Calculated properties

According to r2SCAN+rVV10, Sr5Te4Se (I4/mmm) has a pressure coefficient of the band gap dE_g/dP of -67.9 meV/GPa, a calculated dE_g/d ln V of 2.57 eV, a calculated change in the smallest direct energy gap per unit volumetric strain of 2.48 eV and a bulk modulus B of 37.9 GPa.

At the r2SCAN+rVV10 level, C8H8ClCuN2 (P-1) shows a pressure coefficient of the band gap dE_g/dP of -97.3 meV/GPa, a calculated dE_g/d ln V of 1.22 eV, a calculated change in the smallest direct energy gap per unit volumetric strain of 1.17 eV and a bulk modulus B of 12.6 GPa.

At the r2SCAN+rVV10 level, C7H3KN2O6 (C2/c) shows a pressure coefficient of the band gap dE_g/dP of -33.1 meV/GPa, a calculated dE_g/d ln V of 0.53 eV, a calculated change in the smallest direct energy gap per unit volumetric strain of 0.52 eV and a bulk modulus B of 16.0 GPa.

According to r2SCAN+rVV10, ZrGeTe3Se (Cmc2_1) has a pressure coefficient of the band gap dE_g/dP of -67.3 meV/GPa, a calculated dE_g/d ln V of 1.59 eV and a bulk modulus B of 23.7 GPa.